DFT results

crystal & space group & case & functional & result & measured \\
\hline
orthorhombic TiSiO4 & C2221, No. 20 & - & SevenNet-0 (machine-learned potential) & lowest optical-branch frequency at the BZ center (negative for an imaginary mode) 25.78 cm-1 & - \\
GaAlPSb & Pmm2 & -2% biaxial strain in the (010) plane & r2SCAN & lowest optical-branch frequency at the BZ center (negative for an imaginary mode) 79.79 cm-1 & - \\
orthorhombic ordered Ge0.5Si0.5O2 & Cmmm, No. 65 & sheared by +3% between the [001] and [010] axes & LDA & lowest optical-branch frequency at the BZ center (negative for an imaginary mode) 180.9 cm-1; ⟨ε_∞⟩ 3.845; zero-frequency electronic refractive index (directional average) 1.961 & - \\
SiGe & Imm2 & -0.75% biaxial strain in the (100) plane & Tersoff (force field) & lowest optical-branch frequency at the BZ center (negative for an imaginary mode) 153.6 cm-1 & - \\
SnSe & - & nanosheet, ε_biax = -2% in plane & PET-OMat-S (machine-learned potential) & lowest optical-branch frequency at the BZ center (negative for an imaginary mode) 15.62 cm-1 & - \\
ScF3 & Pm-3m & - & PBE & lowest optical-branch frequency at the BZ center (negative for an imaginary mode) 129.6 cm-1; ⟨ε_∞⟩ 2.230; zero-frequency electronic refractive index (directional average) 1.493; birefringence (n_e − n_o) 0.000 & refractive index = 1.401 (at 589 nm, only one index listed) \\
hcp Ru & P63/mmc & -0.5% biaxial strain in the (0001) plane & PET-OMat-S (machine-learned potential) & lowest optical-branch frequency at the BZ center (negative for an imaginary mode) 188.1 cm-1 & - \\
CuO & P42/mmc & on the lattice of AgO & PBEsol & lowest optical-branch frequency at the BZ center (negative for an imaginary mode) 127.3 cm-1 & - \\